First-principles data

We ran HSE06 on Zn₂AuInSe₄ in I4̄2m, No. 121 and found that its net spin moment is 0.00 μB per atom.

When CaMnAlO₄ in Pnma, No. 62 (element: O) is calculated with r2SCAN, the surface V_O formation energy is 4.69 eV.

When TaWCoNiB₂ in Pmn2₁, No. 31 is calculated with r2SCAN, the computed Eg is 0.00 eV.

We ran r2SCAN on BaVO₂(PO₄) in P2₁/c, No. 14 and found that its E_form is -2.83 eV per atom.

When LiPd₂ScTe₂ in I4̄2d, No. 122 is calculated with r2SCAN+rVV10, the shear modulus of elasticity is 32 GPa and the modulus of elasticity is 84 GPa.

When RbNiO₂ in C2/m, No. 12 is calculated with r2SCAN+U, the E_form is -1.23 eV per atom.

When Hf₅Ga₂C₃ in R3̄m, No. 166 is calculated with r2SCAN, the shear modulus of elasticity is 122 GPa and the modulus of elasticity is 292 GPa.

When Ti₃Co₄Be₇Si in Immm, No. 71 is calculated with r2SCAN, the B0 is 170 GPa.

When Mn3AlN in Pm-3m is calculated with r2SCAN+rVV10, the E_form is -0.45 eV per atom.

When Co₇Ga in Fm3̄m, No. 225 is calculated with r2SCAN, the average volume per atom is 11.2 Å3/atom.

We ran r2SCAN+rVV10 on AgIn₂GaTe₃Se₂ in P1, No. 1 and found that its E_form is -0.46 eV per atom.

When Nb₂Co₃Rh₃ in Im3̄m, No. 229 is calculated with r2SCAN (remark: the magnetic order is undecided), the net spin moment is 0.40 μB per atom.